When niobium trialuminide (NbAl3) [I4/mmm] (D022 lattice held at a constant hydrostatic pressure of 4 GPa and strained in tension along [001], other stresses relaxed, stress and strain counted from the state at pressure) is calculated with DFT-r2SCAN, the transverse strain along [100] at 15% tensile strain is -1.3 %.